InAl3N3As (Pm) was studied in DFT (PBEsol), where its density of electronic states g(E) within roughly 0.2 eV on either side of the Fermi level equals 0.078 states/eV per atom.
hexagonal AlCu (P6/mmm, no. 191) was studied in DFT (PBEsol), where its density of electronic states g(E) within roughly 0.2 eV on either side of the Fermi level equals 0.307 states/eV per atom.
tetragonal ScPt₂Sn (I4/mmm, no. 139) was studied in HSE06 hybrid DFT, where its density of electronic states g(E) within roughly 0.2 eV on either side of the Fermi level equals 0.384 states/eV per atom and its mean carrier speed at the Fermi energy equals 7.616 10⁵ m/s.
Within r2SCAN meta-GGA, orthorhombic Sc₃As₂Se (Immm, no. 71) is found to have a density of electronic states g(E) within roughly 0.2 eV on either side of the Fermi level of 0.311 states/eV per atom.
Sc4HfCu (P4/mmm) (on the lattice of Sc4HfAg) was studied in vdW-DF2, where its density of electronic states g(E) within roughly 0.2 eV on either side of the Fermi level equals 1.542 states/eV per atom.
Within HSE06 hybrid DFT, trigonal CuHfN₂ (P3m1, no. 156) is found to have a density of electronic states g(E) within roughly 0.2 eV on either side of the Fermi level of 0.599 states/eV per atom and a mean carrier speed at the Fermi energy of 3.338 10⁵ m/s.
cubic PdCd (Pm3̄m, no. 221) (on the lattice of PdIn) was studied in DFT (PBEsol), where its density of electronic states g(E) within roughly 0.2 eV on either side of the Fermi level equals 0.412 states/eV per atom.
Within r2SCAN+SOC, orthorhombic Ti₃Ir₂AuGa₂Al (Amm2, no. 38) is found to have a density of electronic states g(E) within roughly 0.2 eV on either side of the Fermi level of 0.436 states/eV per atom.
InGaPSb (P3m1) (-3% biaxial strain in the (0001) plane) was studied in HSE06 hybrid DFT, where its density of electronic states g(E) within roughly 0.2 eV on either side of the Fermi level equals 0.098 states/eV per atom.
Within r2SCAN+SOC, cubic La₃YO (Pm3̄m, no. 221) (at 2 GPa) is found to have a density of electronic states g(E) within roughly 0.2 eV on either side of the Fermi level of 0.765 states/eV per atom.
NbTi2RuN4 (P3m1) (on the lattice of NbMo2RuN4) was studied in SOGGA, where its density of electronic states g(E) within roughly 0.2 eV on either side of the Fermi level equals 0.703 states/eV per atom.
orthorhombic Zn₂PtAg (Pmmm, no. 47) was studied in r2SCAN meta-GGA, where its density of electronic states g(E) within roughly 0.2 eV on either side of the Fermi level equals 0.284 states/eV per atom, its mean carrier speed at the Fermi energy equals 10.15 10⁵ m/s, its arithmetic mean of the Voigt and Reuss shear moduli equals 40.54 GPa, its isotropic Young's modulus in the Voigt–Reuss–Hill (VRH) scheme equals 110.8 GPa, its Voigt-Reuss-Hill Poisson ratio ν_VRH equals 0.366 and its polycrystalline longitudinal elastic wave velocity vl equals 3.983 km/s.